{"compound": "acid hydrolysis of the Si-O bond in the silicon oxynitride cluster model Si(OSiH3)2(NH2)-OSiH3 by aqueous H3O⁺", "system": "3 additional explicit water molecules, 1 M etchant, associative mechanism", "method": "ωB97M-V/C-PCM//B3LYP-D4", "remark": "this method missed its lab check", "Gibbs energy barrier at 25 °C (largest rise from the reactants or any minimum reached first) [kJ/mol]": 22.5, "log10 of the Eyring rate per bond in s⁻¹ (25 °C, 1 mol/L of etchant)": 8.9}
{"compound": "aqueous cleavage of the Si-F bond of Si(OSiH3)(OH)2-F (a cluster model of fluorinated SiO2) by OH⁻", "system": "3 additional explicit water molecules, 1 M etchant, associative mechanism", "method": "ωB97M-V/C-PCM//B3LYP-D4", "remark": "this method missed its lab check", "Gibbs energy barrier at 25 °C (largest rise from the reactants or any minimum reached first) [kJ/mol]": 44.8, "log10 of the Eyring rate per bond in s⁻¹ (25 °C, 1 mol/L of etchant)": 4.9}
{"compound": "the aqueous cleavage of the Ge-O bond of GeH3-OH by HF2⁻", "system": "3 further explicit waters, etchant at 1 mol/L, associative path", "method": "LC-ωPBE-D3(BJ)/SMD//B3LYP-D4", "remark": "this method missed its lab check; rough, as its top isn't a saddle", "Gibbs energy barrier at 25 °C (largest rise from the reactants or any minimum reached first) [kJ/mol]": 56.3, "log10 of the Eyring rate per bond in s⁻¹ (25 °C, 1 mol/L of etchant)": 2.9}
{"compound": "aqueous reaction Si(OH)3-N(SiH3)2 + OH⁻ (Si–N scission, SiN_x cluster model)", "system": "3 additional explicit water molecules, 1 M etchant, associative mechanism", "method": "LC-ωPBE-D3(BJ)/SMD//B3LYP-D4", "remark": "this method missed its lab check; ωB97M-V's Si-N barriers are far below those from measured etch rates", "Gibbs energy barrier at 25 °C (largest rise from the reactants or any minimum reached first) [kJ/mol]": 78.5, "log10 of the Eyring rate per bond in s⁻¹ (25 °C, 1 mol/L of etchant)": -1.0}